## SnSiC$_2$ (space group P6$_3$mc), +0.75% axial strain in the [11-20] direction
PBEsol results
lattice constant a: 3.322 Å
lattice constant c: 10.91 Å
density: 5.414 g/cm³
mean distance to the nearest neighbour: 1.951 Å
shortest distance from Sn to its first shell of neighbours: 2.098 Å
longest distance from Sn to its first shell of neighbours: 2.195 Å

## Ti$_3$SnSe$_8$ (titanium tin selenide), 2D sheet
PBEsol results
lattice constant a: 7.174 Å
mean distance to the nearest neighbour: 2.562 Å
height between the outermost atoms: 3.121 Å
shortest distance from Ti to its first shell of neighbours: 2.550 Å
longest distance from Ti to its first shell of neighbours: 2.556 Å

## WMoN$_2$ (tungsten molybdenum nitride) (space group P6$_3$/mmc)
LDA results
lattice constant a: 2.820 Å
lattice constant c: 11.37 Å
density: 13.06 g/cm³
mean distance to the nearest neighbour: 2.149 Å

## Ti$_2$SSe$_2$Te (space group P3m1), under biaxial strain of +1.5% in the (0001) plane
rev-vdW-DF2 results
lattice constant a: 3.535 Å
lattice constant c: 12.83 Å
density: 4.946 g/cm³
mean distance to the nearest neighbour: 2.574 Å
shortest distance from Te to its first shell of neighbours: 2.816 Å
longest distance from Te to its first shell of neighbours: 2.816 Å

## BaMgSe$_2$ (barium magnesium selenide) (space group R-3m)
PBE results
lattice constant a: 4.313 Å
lattice constant c: 21.15 Å
density: 4.671 g/cm³
mean distance to the nearest neighbour: 2.968 Å
shortest distance from Ba to its first shell of neighbours: 3.252 Å
longest distance from Ba to its first shell of neighbours: 3.252 Å

## Sr$_2$FeTl$_2$O$_6$ (strontium iron thallium oxide) (space group I4/mmm)
PBE+U results
lattice constant a: 3.883 Å
lattice constant c: 22.08 Å

## KNaFeF$_4$ (potassium sodium iron fluoride) (space group I4mm)
PBEsol results
lattice constant a: 4.132 Å
lattice constant c: 12.10 Å
density: 3.119 g/cm³
mean distance to the nearest neighbour: 2.118 Å
shortest distance from Na to its first shell of neighbours: 2.370 Å
longest distance from Na to its first shell of neighbours: 2.933 Å

## cubic PTO (space group Pm-3m), at p = 5 GPa
PBEsol results
lattice constant a: 3.886 Å
density: 8.576 g/cm³
mean distance to the nearest neighbour: 2.104 Å
shortest distance from O to its first shell of neighbours: 1.943 Å
longest distance from O to its first shell of neighbours: 1.943 Å
change in volume: -2.436 %
experiment: PbTiO3 (P4mm) at ambient pressure: density = 7.9 g/cm³ (single crystal); PbTiO3 (cubic perovskite, Pm-3m) at ambient pressure: a = 3.96 Å

## Ga4Se3S (space group P3m1)
PBE+D3(BJ) results
lattice constant a: 3.737 Å
lattice constant c: 15.86 Å
density: 4.745 g/cm³
mean distance to the nearest neighbour: 2.445 Å

## SrSc$_2$SnO$_6$ (strontium scandium tin oxide) (space group R32)
PBE results
lattice constant a: 5.682 Å
lattice constant c: 14.30 Å
density: 4.885 g/cm³
mean distance to the nearest neighbour: 2.052 Å
shortest distance from O to its first shell of neighbours: 2.005 Å
longest distance from O to its first shell of neighbours: 2.249 Å

## CrPt$_2$CoO$_4$ (chromium platinum cobalt oxide) (space group P-1), under biaxial strain of +0.8% in the (010) plane
PBEsol results
lattice constant a: 2.851 Å
lattice constant b: 4.864 Å
lattice constant c: 6.281 Å
density: 11.17 g/cm³
mean distance to the nearest neighbour: 1.938 Å
shortest distance from Co to its first shell of neighbours: 1.910 Å

## Si$_3$C$_2$Ge (space group I-4m2), -1.6% axial strain in the [110] direction
PBEsol results
lattice constant a: 3.244 Å
lattice constant c: 14.86 Å
density: 3.844 g/cm³
mean distance to the nearest neighbour: 1.984 Å
shortest distance from Ge to its first shell of neighbours: 2.316 Å
longest distance from Ge to its first shell of neighbours: 2.316 Å

## Sr2Mn2CuO5 (space group C2/m)
PBE+U results
lattice constant a: 5.410 Å
lattice constant b: 18.97 Å
lattice constant c: 3.440 Å
β of the conventional cell: 129.0 °

## Ca-Co-Cu-Sn compound Ca$_3$Co$_3$Cu$_5$Sn$_4$ (space group Cc)
PBE results
lattice constant a: 9.084 Å
lattice constant b: 15.73 Å
lattice constant c: 7.643 Å
β of the conventional cell: 90.10 °

## PdAsSe (space group Immm), at p = 20 GPa
PBE+D3(BJ) results
lattice constant a: 3.546 Å
lattice constant b: 5.264 Å
lattice constant c: 10.05 Å
density: 9.218 g/cm³
mean distance to the nearest neighbour: 2.542 Å
shortest distance from Pd to its first shell of neighbours: 2.533 Å
experiment: PdAsSe (kalungaite, Pa-3) at ambient pressure: density = 7.59 g/cm³ (calculated from X-ray cell, natural mineral)

## SiSn (space group Pmma)
LDA results
lattice constant a: 4.145 Å
lattice constant b: 4.222 Å
lattice constant c: 5.981 Å
density: 4.658 g/cm³
mean distance to the nearest neighbour: 2.496 Å
shortest distance from Sn to another atom: 2.574 Å

## SnGe8Si (space group Cm), -1.5% biaxial strain in the (001) plane
PBEsol results
lattice constant a: 13.23 Å
lattice constant b: 3.999 Å
lattice constant c: 9.936 Å
density: 5.238 g/cm³
mean distance to the nearest neighbour: 2.433 Å
shortest distance from Sn to its first shell of neighbours: 2.577 Å

## AlVC$_2$ (aluminum vanadium carbide) (space group P3m1)
PBEsol results
lattice constant a: 3.397 Å
lattice constant c: 8.366 Å
density: 4.049 g/cm³
mean distance to the nearest neighbour: 1.973 Å
shortest distance from V to its first shell of neighbours: 1.966 Å
longest distance from V to its first shell of neighbours: 2.037 Å

## Hg$_3$STe$_2$ (space group P3m1), +0.75% axial strain in the [0001] direction
PBEsol results
lattice constant a: 4.454 Å
lattice constant c: 11.03 Å
density: 7.795 g/cm³
mean distance to the nearest neighbour: 2.686 Å
shortest distance from S to its first shell of neighbours: 2.541 Å
longest distance from S to its first shell of neighbours: 2.660 Å

## WMo3Si8 (space group C2/m), +0.8% biaxial strain in the (001) plane
r2SCAN results
lattice constant a: 8.515 Å
lattice constant b: 3.231 Å
lattice constant c: 12.37 Å
density: 7.105 g/cm³
mean distance to the nearest neighbour: 2.595 Å
shortest distance from Si to its first shell of neighbours: 2.586 Å

## La$_2$AlGaO$_6$ (lanthanum aluminum gallium oxide) (space group P4/mmm)
PBEsol results
lattice constant a: 3.821 Å
lattice constant c: 7.644 Å
density: 6.999 g/cm³
mean distance to the nearest neighbour: 2.050 Å

## CuIn$_2$GeO$_6$ (space group P-6m2), under biaxial strain of -1.2% in the (0001) plane
r2SCAN results
lattice constant a: 3.396 Å
lattice constant c: 11.62 Å
density: 6.608 g/cm³
mean distance to the nearest neighbour: 1.949 Å
shortest distance from O to its first shell of neighbours: 1.816 Å
longest distance from O to its first shell of neighbours: 2.097 Å

## Hg$_4$Sn$_2$S$_5$Te (space group P3m1), at p = 1 GPa
r2SCAN results
lattice constant a: 4.028 Å
lattice constant c: 19.45 Å
density: 8.065 g/cm³
mean distance to the nearest neighbour: 2.798 Å
shortest distance from Sn to its first shell of neighbours: 2.794 Å
longest distance from Sn to its first shell of neighbours: 3.008 Å

## MoReS$_3$Se (space group P3m1)
PBE+D3(BJ) results
lattice constant a: 3.172 Å
lattice constant c: 24.31 Å
density: 7.172 g/cm³
mean distance to the nearest neighbour: 2.418 Å
shortest distance from S to its first shell of neighbours: 2.365 Å
longest distance from S to its first shell of neighbours: 2.406 Å

## cubic STO (space group Pm-3m), +1.2% axial strain in the [111] direction
PBEsol results
lattice constant a: 3.904 Å
density: 5.121 g/cm³
mean distance to the nearest neighbour: 2.111 Å
shortest distance from Ti to its first shell of neighbours: 1.952 Å
longest distance from Ti to its first shell of neighbours: 1.952 Å
mean transverse strain: -0.287 %
experiment: unstrained SrTiO3 (Pm-3m): a = 3.905 Å; unstrained SrTiO3 (perovskite, cubic, Pm-3m): density = 5.116 g/cm³ (298 K, X-ray)

## ZnTe (space group P63mc)
PBEsol results
lattice constant a: 4.275 Å
lattice constant c: 14.02 Å
density: 5.778 g/cm³
mean distance to the nearest neighbour: 2.619 Å
shortest distance from Zn to its first shell of neighbours: 2.617 Å
longest distance from Zn to its first shell of neighbours: 2.629 Å
experiment: ZnTe (cubic, F-43m): density = 5.636 g/cm³ (single crystal, 298 K)

## Hg$_2$SSe (space group P-4m2)
PBEsol results
lattice constant a: 4.253 Å
lattice constant c: 6.021 Å
density: 7.809 g/cm³
mean distance to the nearest neighbour: 2.585 Å
shortest distance from Se to its first shell of neighbours: 2.649 Å
longest distance from Se to its first shell of neighbours: 2.649 Å

## calcium thiogallate (space group Cccm)
PBEsol results
lattice constant a: 6.006 Å
lattice constant b: 9.992 Å
lattice constant c: 10.05 Å
density: 3.389 g/cm³
mean distance to the nearest neighbour: 2.386 Å

## NiSi2 (space group Fm-3m)
PBE results
lattice constant a: 5.443 Å
density: 4.731 g/cm³
mean distance to the nearest neighbour: 2.357 Å
shortest distance from Ni to its first shell of neighbours: 2.357 Å
longest distance from Ni to its first shell of neighbours: 2.357 Å
experiment: a = 5.395 Å (fluorite), density = 4.83 g/cm³ (cubic, 298 K)

## In$_3$P$_2$As (space group Pmm2), under biaxial strain of -1% in the (001) plane
r2SCAN results
lattice constant a: 4.183 Å
lattice constant b: 12.55 Å
lattice constant c: 6.029 Å
density: 5.051 g/cm³
mean distance to the nearest neighbour: 2.565 Å
shortest distance from As to its first shell of neighbours: 2.615 Å

## InGa$_2$N$_3$ (indium gallium nitride) (space group I-4m2)
r2SCAN results
lattice constant a: 3.285 Å
lattice constant c: 14.10 Å
density: 6.471 g/cm³
mean distance to the nearest neighbour: 1.992 Å

## Sr2Hf7O16 (space group R-3)
PBE results
lattice constant a: 6.403 Å
lattice constant c: 26.77 Å
density: 8.807 g/cm³
mean distance to the nearest neighbour: 2.118 Å
shortest distance from Hf to its first shell of neighbours: 2.036 Å
longest distance from Hf to its first shell of neighbours: 2.317 Å